DFT results

Within PBE, for the best-conducting or the mean polarisation, YBiSe [P4/nmm, tetragonal] (wavelength: 633, thickness: 10) is found to have a lowest plasmon excitation energy (polarization-averaged or polarized along the best-conducting direction) of 15.65 eV.
InBi [P4/nmm, tetragonal] was studied in vdW-DF-cx, where its net magnetic moment μ equals 0.00 μ_B/atom.
Within isotropic Eliashberg theory in PBEsol, CaAg2Tl [Pmma] is found to have an isotropic Eliashberg Tc of 0.1 K.
ordered CaSn0.5Ge0.5Te2 [Cm, monoclinic] was studied in DD-r2SCANH with spin-orbit coupling, where its calculated VBM–CBM gap equals 0.86 eV.